Computed values

r2SCAN predicts that an O atom (neighbours Zn at 1.93 Å (which has 4 O), Zn at 1.96 Å (4 O), In at 2.05 Å (6 O); 2.9 Å from the defect) at interstitial H (charge -1; as H on metal; nearest metals In at 1.8 Å, Ga at 2.7 Å, In at 2.9 Å, Ga at 3.3 Å and Ga at 3.7 Å) in amorphous In-Ga-Zn-O (In:Ga:Zn = 2:2:1) (remark: not checked against measurements; a learned potential made the glass; usually not the lowest form at this charge; includes a lasting rearrangement of the glass; without the cell's charged background, about 0.2 eV higher per unit of positive charge; with the core hole its sign may differ) has an initial-state O 1s binding-energy shift (relative to its element's mean in the defect-free film) of -0.53 eV and an initial-state O 1s binding-energy shift (relative to the same atom without the defect) of 0.19 eV.
r2SCAN gives an O atom (neighbours Ga at 1.81 Å (which has 4 O), Ga at 1.93 Å (5 O), Ga at 1.95 Å (5 O)) in amorphous Ga-Zn-O with Ga:Zn = 5:1 (pristine, quenched model 2) (remark: not checked against measurements; a learned potential made the glass) an initial-state O 1s binding-energy shift (relative to its element's mean in the defect-free film) of -0.12 eV.
r2SCAN predicts that an O atom (of a hydroxyl; neighbours In at 2.19 Å (which has 7 O), In at 2.29 Å (4 O), In at 2.43 Å (5 O); H at 1.000 Å; 1.0 Å from the defect) at interstitial H (charge -1; as a hydroxyl; nearest metals In at 2.5 Å, Zn at 2.6 Å, In at 2.7 Å, In at 2.9 Å and In at 2.9 Å) in amorphous In-Zn-O with In:Zn = 2:1 (remark: not checked against measurements; a learned potential made the glass; it may ionize in a larger cell; metals trap two of the electrons, and in HSE06 such forms are almost never as stable as charge +1; includes a lasting rearrangement of the glass; without the cell's charged background, about 0.2 eV higher per unit of positive charge; with the core hole its sign may differ) has an initial-state O 1s binding-energy shift (relative to its element's mean in the defect-free film) of 0.13 eV and an initial-state O 1s binding-energy shift (relative to the same atom without the defect) of -0.03 eV.
r2SCAN predicts that an O atom (bonded to 2 In and 2 Ga; to 1 In and 2 Ga without the defect; 2.67 Å from the defect) at an O vacancy holding two H (charge 0; as two H on metals; the missing O was bonded to 3 In and 1 Ga; nearest metals In at 2.2 Å, In at 2.2 Å, In at 2.2 Å, Ga at 2.3 Å and In at 3.1 Å) in amorphous In-Ga-Zn-O (In:Ga:Zn = 4:1:1) (remark: not checked against measurements; a learned potential made the glass; with the core hole its sign may differ) has an initial-state O 1s binding-energy shift (relative to its element's mean in the defect-free film) of 0.20 eV and an initial-state O 1s binding-energy shift (relative to the same atom without the defect) of -0.23 eV.
r2SCAN gives an O atom (bonded to 4 In; to 3 In without the defect; 2.66 Å from the defect) at an O vacancy holding two H (charge +2; as one H on metal and a hydroxyl; the missing O was bonded to 3 In; nearest metals In at 1.8 Å, In at 2.2 Å, In at 2.3 Å, In at 3.7 Å and In at 3.7 Å) in amorphous In-Ga-O with In:Ga = 3:1 (remark: not checked against measurements; a learned potential made the glass; without the cell's charged background, about 0.2 eV higher per unit of positive charge; with the core hole its sign may differ) an initial-state O 1s binding-energy shift (relative to its element's mean in the defect-free film) of 0.53 eV and an initial-state O 1s binding-energy shift (relative to the same atom without the defect) of 0.57 eV.
r2SCAN gives an O atom (bonded to 1 In, 1 Ga and 1 Zn; 2.58 Å from the defect) at an O vacancy (charge 0; the missing O was bonded to 2 Ga and 1 Zn; nearest metals Ga at 1.3 Å, Ga at 1.3 Å, Zn at 3.0 Å, Zn at 3.0 Å and Zn at 3.5 Å) in amorphous In-Ga-Zn-O (In:Ga:Zn = 1:3:6) (remark: not checked against measurements; a learned potential made the glass; includes a lasting rearrangement of the glass; with the core hole its sign may differ) an initial-state O 1s binding-energy shift (relative to its element's mean in the defect-free film) of -0.36 eV and an initial-state O 1s binding-energy shift (relative to the same atom without the defect) of -0.17 eV.
r2SCAN predicts that an O atom (bonded to 2 Ga and 1 Zn; 3.02 Å from the defect) at interstitial H (charge +1; as a hydroxyl; nearest metals Ga at 2.4 Å, Ga at 2.6 Å, Zn at 2.6 Å, Zn at 2.6 Å and Zn at 2.6 Å) in amorphous Ga-Zn-O with Ga:Zn = 1:1 (remark: not checked against measurements; a learned potential made the glass; includes a lasting rearrangement of the glass; without the cell's charged background, about 0.2 eV higher per unit of positive charge; with the core hole its sign may differ) has an initial-state O 1s binding-energy shift (relative to its element's mean in the defect-free film) of 0.14 eV and an initial-state O 1s binding-energy shift (relative to the same atom without the defect) of -0.26 eV.
r2SCAN predicts that an O atom (bonded to 1 Ga and 2 Zn; 3.67 Å from the defect) at interstitial H (charge -1; as a hydroxyl; nearest metals Zn at 2.4 Å, Zn at 2.5 Å, Zn at 2.6 Å, In at 3.1 Å and Ga at 3.3 Å) in low-density amorphous InGaZnO4 (5.24 g/cm³) (remark: not checked against measurements; a learned potential made the glass; metals trap two of the electrons, and in HSE06 such forms are almost never as stable as charge +1; includes a lasting rearrangement of the glass; without the cell's charged background, about 0.2 eV higher per unit of positive charge; with the core hole its sign may differ) has an initial-state O 1s binding-energy shift (relative to its element's mean in the defect-free film) of -0.49 eV and an initial-state O 1s binding-energy shift (relative to the same atom without the defect) of -0.33 eV.
r2SCAN predicts that an O atom (bonded to 2 In and 1 Zn; 2.79 Å from the defect) at an O vacancy (charge +2; the missing O was bonded to 3 In; nearest metals In at 2.1 Å, In at 2.2 Å, In at 2.3 Å, In at 3.2 Å and In at 3.3 Å) in amorphous In-Ga-Zn-O (In:Ga:Zn = 3:1:1) (remark: not checked against measurements; a learned potential made the glass; without the cell's charged background, about 0.2 eV higher per unit of positive charge; with the core hole its sign may differ) has an initial-state O 1s binding-energy shift (relative to its element's mean in the defect-free film) of 0.14 eV and an initial-state O 1s binding-energy shift (relative to the same atom without the defect) of 0.56 eV.
r2SCAN gives an O atom (neighbours In at 2.16 Å (which has 5 O), In at 2.18 Å (5 O), In at 2.29 Å (6 O), In at 2.32 Å (7 O)) in amorphous In-Ga-Zn-O (In:Ga:Zn = 10:1:1) (pristine, quenched model 2) (remark: not checked against measurements; a learned potential made the glass) an initial-state O 1s binding-energy shift (relative to its element's mean in the defect-free film) of 0.49 eV.
r2SCAN gives an O atom (bonded to 4 Zn; 3.19 Å from the defect) at an O vacancy (charge 0; the missing O was bonded to 4 Zn; nearest metals Zn at 1.5 Å, Zn at 1.5 Å, Zn at 1.8 Å, Ga at 2.9 Å and Zn at 3.0 Å) in amorphous Ga-Zn-O with Ga:Zn = 1:2 (remark: not checked against measurements; a learned potential made the glass; with the core hole its sign may differ) an initial-state O 1s binding-energy shift (relative to its element's mean in the defect-free film) of 0.01 eV and an initial-state O 1s binding-energy shift (relative to the same atom without the defect) of -0.11 eV.
r2SCAN predicts that an O atom (bonded to 4 In; 2.66 Å from the defect) at interstitial H (charge -1; as H on metal; nearest metals In at 1.9 Å, In at 2.0 Å, In at 2.9 Å, In at 3.0 Å and In at 3.2 Å) in In2O3 in the amorphous state (remark: not checked against measurements; a learned potential made the glass; usually not the lowest form at this charge; without the cell's charged background, about 0.2 eV higher per unit of positive charge; with the core hole its sign may differ) has an initial-state O 1s binding-energy shift (relative to its element's mean in the defect-free film) of 0.01 eV and an initial-state O 1s binding-energy shift (relative to the same atom without the defect) of 0.10 eV.
r2SCAN predicts that an O atom (bonded to 3 In and 1 Zn; 3.08 Å from the defect) at interstitial H (charge -1; as a hydroxyl; nearest metals Ga at 2.3 Å, Zn at 2.5 Å, Ga at 2.6 Å, In at 2.8 Å and In at 2.8 Å) in amorphous In-Ga-Zn-O (In:Ga:Zn = 3:2:1) (remark: not checked against measurements; a learned potential made the glass; metals trap two of the electrons, and in HSE06 such forms are almost never as stable as charge +1; includes a lasting rearrangement of the glass; without the cell's charged background, about 0.2 eV higher per unit of positive charge; with the core hole its sign may differ) has an initial-state O 1s binding-energy shift (relative to its element's mean in the defect-free film) of 0.09 eV and an initial-state O 1s binding-energy shift (relative to the same atom without the defect) of -0.37 eV.
r2SCAN predicts that an O atom (bonded to 1 In and 3 Zn; 2.96 Å from the defect) (the higher in shift of 2 such) at an O vacancy holding one H (charge +1; as H on metal; the missing O was bonded to 4 Zn; nearest metals Zn at 1.9 Å, Zn at 2.0 Å, Zn at 2.0 Å, Zn at 2.8 Å and Zn at 3.1 Å) in amorphous In-Zn oxide (In:Zn = 1:5) (remark: not checked against measurements; a learned potential made the glass; without the cell's charged background, about 0.2 eV higher per unit of positive charge; with the core hole its sign may differ) has an initial-state O 1s binding-energy shift (relative to its element's mean in the defect-free film) of 0.44 eV and an initial-state O 1s binding-energy shift (relative to the same atom without the defect) of 0.05 eV.
r2SCAN gives an O atom (bonded to 1 In, 2 Ga and 1 Zn; 3.73 Å from the defect) at interstitial H (charge +1; as a hydroxyl; nearest metals Ga at 2.3 Å, Zn at 2.4 Å, Ga at 2.5 Å, Ga at 2.9 Å and In at 3.3 Å) in amorphous In-Ga-Zn oxide (In:Ga:Zn = 2:1:2) (remark: not checked against measurements; a learned potential made the glass; includes a lasting rearrangement of the glass; without the cell's charged background, about 0.2 eV higher per unit of positive charge; with the core hole its sign may differ) an initial-state O 1s binding-energy shift (relative to its element's mean in the defect-free film) of 0.84 eV and an initial-state O 1s binding-energy shift (relative to the same atom without the defect) of -0.05 eV.
r2SCAN gives an O atom (bonded to 2 In and 1 Zn; 3.27 Å from the defect) at interstitial H (charge +1; as a hydroxyl; nearest metals In at 2.5 Å, In at 2.7 Å, In at 2.7 Å, Zn at 2.8 Å and Zn at 3.0 Å) in amorphous In-Ga-Zn-O (In:Ga:Zn = 5:1:6) (remark: not checked against measurements; a learned potential made the glass; without the cell's charged background, about 0.2 eV higher per unit of positive charge; with the core hole its sign may differ) an initial-state O 1s binding-energy shift (relative to its element's mean in the defect-free film) of -0.19 eV and an initial-state O 1s binding-energy shift (relative to the same atom without the defect) of 0.01 eV.
r2SCAN predicts that an O atom (bonded to 4 Zn; 3.80 Å from the defect) at interstitial H (charge +1; as a hydroxyl; nearest metals Zn at 2.4 Å, Zn at 2.5 Å, Zn at 2.5 Å, Zn at 2.6 Å and Zn at 2.6 Å) in amorphous Ga-Zn-O with Ga:Zn = 1:5 (remark: not checked against measurements; a learned potential made the glass; without the cell's charged background, about 0.2 eV higher per unit of positive charge; with the core hole its sign may differ) has an initial-state O 1s binding-energy shift (relative to its element's mean in the defect-free film) of 0.38 eV and an initial-state O 1s binding-energy shift (relative to the same atom without the defect) of 0.04 eV.
r2SCAN gives an O atom (neighbours Zn at 2.00 Å (which has 4 O), In at 2.11 Å (5 O), In at 2.19 Å (5 O), In at 2.40 Å (6 O); 3.39 Å from the defect) at an O vacancy holding one H (charge +1; as H on metal; the missing O was bonded to 4 In and 1 Zn; nearest metals Zn at 1.9 Å, In at 2.4 Å, In at 2.6 Å, In at 2.8 Å and In at 2.8 Å) in amorphous In-Zn-O with In:Zn = 5:1 (remark: not checked against measurements; a learned potential made the glass; without the cell's charged background, about 0.2 eV higher per unit of positive charge; with the core hole its sign may differ) an initial-state O 1s binding-energy shift (relative to its element's mean in the defect-free film) of 0.37 eV and an initial-state O 1s binding-energy shift (relative to the same atom without the defect) of 0.48 eV.
r2SCAN predicts that an O atom (bonded to 1 In and 2 Ga; 2.84 Å from the defect) at an O vacancy holding one H (charge -1; as H on metal; the missing O was bonded to 3 In; nearest metals In at 1.7 Å, In at 1.9 Å, In at 2.4 Å, Ga at 3.4 Å and In at 3.4 Å) in amorphous In-Ga-O with In:Ga = 1:1 (remark: not checked against measurements; a learned potential made the glass; metals trap two of the electrons, and in HSE06 such forms are almost never as stable as charge +1; without the cell's charged background, about 0.2 eV higher per unit of positive charge; with the core hole its sign may differ) has an initial-state O 1s binding-energy shift (relative to its element's mean in the defect-free film) of 0.01 eV and an initial-state O 1s binding-energy shift (relative to the same atom without the defect) of 0.03 eV.
r2SCAN gives an O atom (bonded to 3 Ga; 3.03 Å from the defect) at an O vacancy holding one H (charge +1; as H on metal; the missing O was bonded to 3 Ga; nearest metals Ga at 1.7 Å, Ga at 2.5 Å, Ga at 2.6 Å, Ga at 3.6 Å and Ga at 3.6 Å) in Ga2O3 in the amorphous state (remark: not checked against measurements; a learned potential made the glass; includes a lasting rearrangement of the glass; without the cell's charged background, about 0.2 eV higher per unit of positive charge; with the core hole its sign may differ) an initial-state O 1s binding-energy shift (relative to its element's mean in the defect-free film) of 0.25 eV and an initial-state O 1s binding-energy shift (relative to the same atom without the defect) of 0.22 eV.
r2SCAN gives an O atom (neighbours Ga at 1.86 Å (which has 4 O), Ga at 1.88 Å (4 O), Zn at 1.95 Å (4 O); 2.39 Å from the defect) at an O vacancy (charge 0; the missing O was bonded to 2 In, 1 Ga and 1 Zn; nearest metals In at 1.8 Å, In at 1.9 Å, Ga at 2.2 Å, Zn at 2.5 Å and Ga at 3.6 Å) in amorphous In-Ga-Zn oxide (In:Ga:Zn = 1:3:2) (remark: not checked against measurements; a learned potential made the glass; with the core hole its sign may differ) an initial-state O 1s binding-energy shift (relative to its element's mean in the defect-free film) of 0.28 eV and an initial-state O 1s binding-energy shift (relative to the same atom without the defect) of 0.55 eV.
r2SCAN predicts that an O atom (bonded to 1 In and 3 Zn; 3.78 Å from the defect) at interstitial H (charge +1; as a hydroxyl; nearest metals Zn at 2.5 Å, Zn at 2.5 Å, Zn at 2.6 Å, Zn at 2.6 Å and Zn at 2.6 Å) in amorphous In-Zn-O with In:Zn = 1:3 (remark: not checked against measurements; a learned potential made the glass; includes a lasting rearrangement of the glass; without the cell's charged background, about 0.2 eV higher per unit of positive charge; with the core hole its sign may differ) has an initial-state O 1s binding-energy shift (relative to its element's mean in the defect-free film) of -0.42 eV and an initial-state O 1s binding-energy shift (relative to the same atom without the defect) of 0.01 eV.
r2SCAN gives an O atom (bonded to 3 In and 1 Ga; 2.71 Å from the defect) at interstitial H (charge -1; as H on metal; nearest metals Ga at 1.5 Å, Ga at 2.6 Å, Ga at 2.9 Å, In at 2.9 Å and In at 3.3 Å) in amorphous In-Ga oxide (In:Ga = 2:1) (remark: not checked against measurements; a learned potential made the glass; usually not the lowest form at this charge; includes a lasting rearrangement of the glass; without the cell's charged background, about 0.2 eV higher per unit of positive charge; with the core hole its sign may differ) an initial-state O 1s binding-energy shift (relative to its element's mean in the defect-free film) of 0.32 eV and an initial-state O 1s binding-energy shift (relative to the same atom without the defect) of 0.04 eV.
r2SCAN predicts that an O atom (bonded to 2 In and 1 Zn; 2.48 Å from the defect) at interstitial H (charge -1; as a hydroxyl; nearest metals Ga at 2.4 Å, In at 2.6 Å, Zn at 2.7 Å, In at 2.7 Å and In at 2.9 Å) in amorphous In-Ga-Zn-O (In:Ga:Zn = 3:1:2) (remark: not checked against measurements; a learned potential made the glass; metals trap two of the electrons, and in HSE06 such forms are almost never as stable as charge +1; includes a lasting rearrangement of the glass; without the cell's charged background, about 0.2 eV higher per unit of positive charge; with the core hole its sign may differ) has an initial-state O 1s binding-energy shift (relative to its element's mean in the defect-free film) of -0.32 eV and an initial-state O 1s binding-energy shift (relative to the same atom without the defect) of 0.00 eV.